Simulation summary

LAK on r2SCAN geometries gives an O atom (bonded to 2 In and 2 Zn; 2.54 Å from the defect) at an O vacancy (charge +2; the missing O was bonded to 1 In, 1 Ga and 1 Zn; nearest metals In at 2.2 Å, Zn at 2.7 Å, Ga at 2.8 Å, Zn at 3.0 Å and Zn at 3.2 Å) in a-InGaZnO₄ at a low density of 5.24 g/cm³ (remark: such values missed their lab check; a learned potential made the glass) a ¹⁷O QCC (C_Q) of -2.51 MHz.